DFT results

crystal & case & functional & remark & mean nearest-neighbor distance of W [Å] & shortest nearest-neighbor distance of W [Å] & longest nearest-neighbor distance of W [Å] & displacement of W from the lattice site [Å] & magnetic moment per dopant [μB] & mean nearest-neighbor distance of the replaced atom in the undoped host [Å] \\
\hline
MgZnO$_{2}$ in space group Pmc2₁ doped to 1.3×10²¹ cm⁻³ with W on the Zn sublattice (6.25% of sites) & ordered alloy, periodic array of neutral dopants, at the undoped r2SCAN lattice, site symmetry 1 & r2SCAN meta-GGA & not checked against measurements; another form is close in energy, and other methods may prefer it & 2.024 & 1.815 & 2.180 & 0.44 & 2 & 1.982 \\